Calculated properties

BiCsSe2 (No. 166), lattice fixed to that of SmCsSe2 by GGA-PBEsol => average nearest-neighbor distance 3.102 angstrom, mean Bi-site bond distance (CN = 6) 2.962 angstrom
Sc5In4Ge (No. 123), +3% biaxial (110) strain at constant perpendicular cell length by r²SCAN => average nearest-neighbor distance 3.100 angstrom, distance from germanium to the closest atom in its first coordination shell 2.917 angstrom, largest Ge–ligand distance in the first coordination shell 3.258 angstrom
Nb6WSi (No. 200), lattice fixed to that of V6WSi by r²SCAN => average nearest-neighbor distance 2.442 angstrom, mean Nb-site bond distance (CN = 14) 2.765 angstrom
BeCdGe2As4 (I-42m), on the lattice of BeZnGe2As4 by r²SCAN => average nearest-neighbor distance 2.298 angstrom, mean Cd-site bond distance (CN = 4) 2.539 angstrom